First-principles data

Within r²SCAN, an O atom (bonded to 2 Ga and 1 Zn; 3.11 Å from the defect) at an O vacancy (charge +2; the missing O was bonded to 3 Ga; nearest metals Ga at 2.7 Å, Ga at 2.7 Å, Ga at 3.3 Å, Zn at 3.3 Å and Ga at 3.3 Å) in amorphous Ga-Zn oxide (Ga:Zn = 2:1) (remark: not checked against measurements; a learned potential made the glass; without the cell's charged background, about 0.2 eV higher per unit of positive charge; with the core hole its sign may differ) is found to have an initial-state O 1s binding-energy shift (relative to its element's mean in the defect-free film) of -0.36 eV and an initial-state O 1s binding-energy shift (relative to the same atom without the defect) of -0.08 eV.
An ordered monolayer of the carboxylic acid C7H6O2 (R-COOH → RCOO* + ½ H2, R = phenyl) on adsorbate-free RuAl(110) (coverage 3.99 molecules nm⁻², 2 per surface cell) was studied in r2SCAN+rVV10 on rev-vdW-DF2 geometries (remark: this kind of calculation missed its lab check; r2SCAN+rVV10's magnetism here may be an artefact; such changes were mostly too negative), where its change in work function on coating equals -1.58 eV.
One impact of a neutral 25 eV Ar atom on hydroxylated monoclinic HfO2(001), with 7.6 bridging OH per nm², after adding 7.6 HF per nm² (incident along the normal, aimed at a point 0.1 Å from the highest Hf atom, on a line that passes 0.70 Å from F at the top and 1.99 Å from H at the top, slab at 0 K) was studied in r2SCAN molecular dynamics (remark: not checked against measurements; a longer run might end differently; one trajectory, not a mean), where its number of the slab's bonds left broken (between the atoms that remain, after relaxing) equals 1 and its number of new bonds in the slab (between the atoms that remain, after relaxing) equals 0.00.
Within r²SCAN, an In atom (bonded to 6 O; to 5 O without the defect; 3.88 Å from the defect) at an O vacancy holding two H (charge 0; as two H on metals; the missing O was bonded to 3 In and 1 Zn; nearest metals In at 2.0 Å, In at 2.1 Å, In at 2.4 Å, Zn at 2.7 Å and In at 3.3 Å) in amorphous oxide of In and Zn in the atomic ratio 2:1 (remark: such values missed their lab check, which had only other elements; a learned potential made the glass) is found to have a quadrupole coupling C_Q of ¹¹⁵In of -161 MHz and a field-gradient asymmetry η of 0.52.
Within HSE, a near-interface arsenic vacancy in the HfO₂/In-terminated InAs(001) stack (IF 1, upper cation-terminated (001) InAs face against HfO₂, depth 1.9 Å in InAs, NN: 4 In) (remark: one site in one model) is found to have a net spin moment (charge state +3) of 0.00 μB and a shortest distance across the vacancy, In-In (charge state +3) of 5.12 Å.
Within PBEsol ΔSCF on r2SCAN+rVV10 geometries, a C atom (bonded to H and 3 F) of intact adsorbed CHF3 on ZrO₂(1̄11) (monoclinic, hydroxylated, bridging OH at 4.5 nm⁻²) (areal coverage of 0.75 per square nanometer) (remark: not checked against measurements; less sure, as electrons probably drifted into a level that the hole pulls down) is found to have a core-level C 1s binding-energy shift (relative to C bonded to H and 3 F in gaseous CHF3) of -1.59 eV.
Within r²SCAN, a Zn atom (bonded to 4 O and 1 H; to 4 O without the defect; 1.78 Å from the defect) at interstitial H (charge -1; as H on metal; nearest metals Zn at 1.7 Å, Zn at 1.8 Å, Zn at 1.9 Å, Ga at 3.5 Å and In at 3.5 Å) in amorphous phase of In-Ga-Zn-O with 2:1:3 cation stoichiometry (remark: not checked against measurements; a learned potential made the glass; usually not the lowest form at this charge; includes a lasting rearrangement of the glass; without the cell's charged background, about 0.2 eV higher per unit of positive charge; with the core hole its sign may differ) is found to have an initial-state Zn 1s binding-energy shift (relative to its element's mean in the defect-free film) of 0.31 eV and an initial-state Zn 1s binding-energy shift (relative to the same atom without the defect) of 0.61 eV.
Ir on Al's site in α-Al2O3 (R-3c) (charge -3, spin 1/2, about C1 symmetry, nucleus: Al with 6 O at 1.84 to 1.97 Å, 4.44 Å from the atom with the most spin) was studied in r2SCAN on HSE06 geometries (remark: this charge is never the stable one), where its quadrupole coupling eQVzz/h of ²⁷Al equals -2.14 MHz and its net spin on the atom (in its Voronoi cell) equals 0.007 electrons.
Within r²SCAN, cubic nickel monoaluminide (NiAl) (Pm3̄m, no. 221) (pure shear stress on the (001) plane in the [100] direction) (remark: past the first instability in r2SCAN) is found to have a shortest Ni-Ni distance (among the unstrained crystal's neighbours, at the highest stress) of 2.71 Å, a longest Ni-Ni distance (among the unstrained crystal's neighbours, at the highest stress) of 3.28 Å, a shortest Al-Al distance (among the unstrained crystal's neighbours, at the highest stress) of 2.71 Å, a longest Al-Al distance (among the unstrained crystal's neighbours, at the highest stress) of 3.28 Å, a shortest Ni-Al distance (among the unstrained crystal's neighbours, at the highest stress) of 2.37 Å and a longest Ni-Al distance (among the unstrained crystal's neighbours, at the highest stress) of 2.71 Å.
H₂O₂* → 2 OH* on N(CH₃)₂-precovered Mo(110) (4.5 N(CH₃)₂/nm²) (simulation cell of 1.12 nm² in the surface plane) was studied in optB88-vdW//rev-vdW-DF2 (remark: the same calculation in rev-vdW-DF2 missed its lab check on clean surfaces' barriers; the layer rearranges into a higher form than its reference, and a lower one may exist; any barrier to entering the layer is left out; only an estimate, as no saddle converged; the top lies below the separated reactants or products), where its energy of the transition state relative to the gas-phase reactant equals -0.52 eV.
Within r²SCAN, vacancy-assisted diffusion of substitutional carbon on oxygen sites in α-quartz germanium(IV) oxide (path: the lowest for long-range travel along one line, charge -2) (remark: a rival form or path lies close; not checked against measurements) is found to have a migration volume (positive if pressure raises the barrier) of 12.0 Å³, a slope of the migration barrier with tensile biaxial strain in the (001) plane of -81 meV/%, a slope of the migration barrier with tensile strain under uniaxial stress along [100] (minimum over orientations) of -99 meV/% and a slope of the migration barrier with tensile strain under uniaxial stress along [100] (maximum over orientations) of 31 meV/%.
Within rev-vdW-DF2, the band of the rock of CH2 bonded to two C (mixed with the rock of CH3 bonded to C; one mode per cell) at the reacting site before the step O-Ru(EtCp)* + N2H4 → O-Ru(NHNH2)* + EtCpH (earlier: Ru(EtCp)(dmpd) binds at O-H and loses dmpd as Hdmpd; dmpd = 2,4-dimethylpentadienyl) on low-cristobalite SiO₂(101) (single-silanol coverage: 4.9 nm⁻²) (lateral cell size 1.6 nm²) (remark: such values missed their lab check in r2SCAN+rVV10) is found to have a harmonic wavenumber of 766 cm-1.
Within HSE06 (partly with r2SCAN force constants) + T-matrix, Ag_Zn in wurtzite zinc monoxide (charge state -1) (remark: not checked against measurements; the defect's scattering is probably a little low; a charged defect's resonance can depend on the cell's size) is found to have a lowest resonant phonon-scattering frequency (sharp or broad, from the scattering phase shifts) of 1.4 THz.
H₃O⁺-assisted cleavage of the Si–Ge bond by HF in water for the Si(OH)₃-GeH₃ cluster model of SiGe (extra explicit H2O: 3, etchant: 1 mol/L, preassociated, mechanism: associative) was studied in ωB97M-V/SMD//B3LYP-D4 (remark: this method missed its lab check; ωB97M-V's barriers for Ge and SiGe are far above those from measured etch rates), where its gas-phase electronic part of the Gibbs energy barrier at 25 °C equals 72.6 kJ/mol, its continuum solvation part of the Gibbs energy barrier at 25 °C equals -67.8 kJ/mol, its zero-point part of the Gibbs energy barrier at 25 °C equals 14.7 kJ/mol, its thermal enthalpy part of the Gibbs energy barrier at 25 °C equals -0.3 kJ/mol and its entropic (-TΔS) part of the Gibbs energy barrier at 25 °C equals 53.8 kJ/mol.
Within binary-encounter-Bethe (BEB) theory on Hartree-Fock orbitals with an ωB97M-V threshold, gaseous W(CO)4(thf) (name: tetracarbonyl(tetrahydrofuran)tungsten) (remark: not checked against measurements) is found to have an electron-impact ionization rate coefficient (Maxwellian electrons, kT = 2 eV) of 1.6e-15 m³/s, an electron-impact ionization rate coefficient (Maxwellian electrons, kT = 3 eV) of 8.3e-15 m³/s, an electron-impact ionization rate coefficient (Maxwellian electrons, kT = 5 eV) of 3.9e-14 m³/s and an electron-impact ionization rate coefficient (Maxwellian electrons, kT = 10 eV) of 1.8e-13 m³/s.
Si at the coherent interface of Ir(111) with Ru(0001) (one solute atom per 0.77 nm², matched at 1:1 surface cells, rotated by 0°, Ru strained by 0.5% and 0.5%) was studied in r²SCAN (remark: this method missed its lab check; an idealized interface, with no sites tried inside the Ru; the conductor would break within itself first), where its Rice-Wang change in the work of separation per solute atom (negative if embrittling) (solute on the Ir fracture surface) equals -0.95 eV and its change in the work of separation per area (solute on the Ir fracture surface) equals -0.20 J/m².